Computed values

compound	symmetry	case	method	remark	E_f [eV]
Mg2Rh	Cmcm	neutral N interstitial, 36-atom cell, Mg-rich	r2SCAN+D3(BJ)-ATM	doubtful: it includes the strain energy of another functional's geometry	0.09
thorium disilicide	P6/mmm	neutral native silicon interstitial, 24-atom cell, Si-rich	PBEsol	-	3.48
BaAgGa6	P4/mmm	neutral interstitial nitrogen atom, 32-atom cell, from the pure elements	r2SCAN+D3(BJ)	doubtful: it includes the strain energy of another functional's geometry	0.15
NbWS2Se2	Cm	neutral S-on-Se antisite (site 1 of 4), 24-atom cell, from the pure elements	HSE06+D3(BJ)	doubtful: it includes the strain energy of another functional's geometry	-0.38
BaMo6Te8	R-3	neutral interstitial carbon atom, 30-atom cell, from the pure elements	PBEsol	-	2.78
PtAgCuAl3	Pmm2	neutral Al-on-Cu antisite, 24-atom cell, from the pure elements	HSE06	doubtful: it includes the strain energy of another functional's geometry	0.23
Ti2FeIr	P4/mmm	neutral Fe vacancy, 32-atom cell, from the pure elements	PBEsol	-	1.28
Al7P2As5	Cm	neutral arsenic vacancy defect (site 4 of 5), 42-atom cell, from the pure elements	SevenNet-l3i5+D3(BJ) (machine-learned potential)	-	3.52